* product-complex minimum on the gas-phase potential energy surface for the protolysis TiH2Br2 + H2 → TiH3Br + HBr, spin-zero state: PBE0-D3(BJ)//ωB97X-D3(BJ) (remark: not checked against measurements) enthalpy relative to the separated reactants at 298 K 163.4 kJ mol⁻¹